DFT results

- Zn-Al compound Zn3Al5 (space group P-1, triclinic): r²SCAN mean Bader basin volume (Zn) 18.2 Å³, mean Bader basin volume (Al) 14.7 Å³
- barium zinc nitride (Ba2ZnN2) (space group I4/mmm, tetragonal): r²SCAN electrons per atom (filled shells, Ba 5p) 6.0, band centre from the valence band top (filled shells, Ba 5p) -12.53 eV, electrons per atom (filled shells, Zn 3d) 9.9, band centre from the valence band top (filled shells, Zn 3d) -6.89 eV, electrons per atom (filled shells, N 2p) 4.7, band centre from the valence band top (filled shells, N 2p) -1.47 eV
- cadmium indium chloride (CdIn2Cl4) (space group Pbam, orthorhombic): r²SCAN+rVV10 elastic constant (C44) 9.5 GPa, elastic constant (C55) 11.9 GPa, elastic constant (C66) 12.2 GPa
- Y2ScPt7P3 (space group I-4m2): r²SCAN reflectance (450 nm) 47 %, reflectance (550 nm) 52 %, reflectance (633 nm) 51 %, reflectance (650 nm) 51 %
- CsMnPO3F3 (space group P21): r²SCAN+U mean Bader basin volume (Cs) 36.3 Å³, mean Bader basin volume (Mn) 7.9 Å³, mean Bader basin volume (P) 2.8 Å³, mean Bader basin volume (O) 15.5 Å³, mean Bader basin volume (F) 15.8 Å³
- lithium thallium indium sulfide (Li2TlInS4) (space group I-4, tetragonal): r²SCAN field gradient Vzz (S) -11.7 ×10²¹ V/m², field gradient's asymmetry (S) 0.74, quadrupole coupling size (S) 19.6 MHz, highest NQR line (S) 10.7 MHz
- strontium calcium bismuth oxide (Sr2Ca2Bi2O) (space group I4/mmm, tetragonal): r²SCAN+rVV10 gap slope with pressure -35.8 meV/GPa, theoretical gap slope with log volume 1.69 eV, theoretical least direct gap slope with log volume 1.73 eV, hydrostatic bulk modulus 47.1 GPa
- Ti5RuIr4 (space group P4/mmm): r²SCAN reflectance (450 nm) 53 %, reflectance (550 nm) 50 %, reflectance (633 nm) 44 %, reflectance (650 nm) 43 %
- Sc-Hf-Pt compound Sc4HfPt5 (space group P4/mmm, tetragonal): r²SCAN permittivity at 633 nm (ε1) -6.7, permittivity at 633 nm (ε2) 7.1
- Ba-Ca-Ga compound BaCaGa (space group P4/nmm, tetragonal): r²SCAN field gradient Vzz (Ba) 1.84 ×10²¹ V/m², field gradient's asymmetry (Ba) 0.00, quadrupole coupling size (Ba) 10.5 MHz, highest NQR line (Ba) 5.25 MHz, field gradient Vzz (Ca) 0.45 ×10²¹ V/m², field gradient's asymmetry (Ca) 0.00
- sodium lithium neptunium oxide (NaLi2Np2O7) (space group I4/mmm, tetragonal): r²SCAN states at Fermi level with spin-orbit coupling 0.31 per eV per atom
- Sr-Ca-Bi compound Sr4Ca2Bi5 (space group Ibam, orthorhombic): r²SCAN+rVV10 energy of formation -1.0 eV/atom
- Hf2ON2 (space group P1): r²SCAN energy above hull 11 meV/atom, cohesive energy 7.49 eV/atom, density 10.49 g/cm³, formation energy with spin-orbit coupling -2.455 eV/atom
- Sr2AuZn7 (space group P-4m2): r²SCAN states at the Fermi level per eV per atom of its element (Sr 4d) 0.96, states at the Fermi level per eV per atom of its element (Au 5d) 0.065, states at the Fermi level per eV per atom of its element (Zn 3d) 0.007
- Zr-Rh-Al compound Zr2Rh2Al (space group Immm, orthorhombic): r²SCAN theoretical band gap 0.0 eV
- Rb3Ti2Cl9 (space group Cmc21): r²SCAN+U+rVV10 energy of formation -2.1 eV/atom
- BaSr2BiO6 (space group P21/c): r²SCAN net spin moment (with spin-orbit coupling) 1.00 μB per formula unit
- uranium chromium antimonide (U3CrSb5) (space group P6_3/mcm, hexagonal): r²SCAN sizes of spin moments (with spin-orbit coupling, U) 2.29 μB, sizes of spin moments (with spin-orbit coupling, Cr) 3.57 μB, sizes of spin moments (with spin-orbit coupling, Sb) 0.13 μB, net spin moment (with spin-orbit coupling) 10.62 μB per formula unit
- Y-Mg-Ag-In compound Y3MgAg3In2 (space group Amm2, orthorhombic): r²SCAN width of hyperbolic range 0.00 eV, mean interband ε2 from 800 to 2500 nm 32
- Ac3OsBr3 (space group P21/m): r²SCAN+rVV10 electrons per atom (filled shells, Ac 6d) 1.9, band centre from the Fermi level (filled shells, Ac 6d) -2.84 eV, electrons per atom (filled shells, Ac 5f) 0.3, band centre from the Fermi level (filled shells, Ac 5f) -3.02 eV, electrons per atom (filled shells, Os 5d) 7.0, band centre from the Fermi level (filled shells, Os 5d) -1.92 eV
- V3Cr3Ga2 (space group R32): HSE06 theoretical band gap 0.0 eV
- ZnMn4O8 (space group R-3m): r²SCAN+U Neel temperature 113 K, mean field temperature 207 K, Curie Weiss temperature -33 K, magnon bandwidth 58 meV, fastest magnon speed 3.4 km/s, slowest magnon speed 1.0 km/s
- C26H24Br2CoN4O8 (space group P-1, triclinic): r²SCAN+rVV10 energy of formation -0.3 eV/atom
- KC3O4N5 (space group P2_1/c, monoclinic): r²SCAN energy above hull 751 meV/atom, cohesive energy 4.64 eV/atom, density 2.06 g/cm³